Within r2SCAN, Ba4InTaO8 (Cmmm, #65) is found to have an enthalpy of formation of -2.95 eV atom⁻¹. Within r2SCAN, Zr6FeSn2 (P-62m) is found to have an enthalpy of formation of -0.38 eV atom⁻¹. Within r2SCAN, BiSc3Te2 (Immm, #71) is found to have an enthalpy of formation of -1.14 eV atom⁻¹. Within r2SCAN, UMg3Ir4 (P4/mmm, #123) is found to have an enthalpy of formation of -0.54 eV atom⁻¹.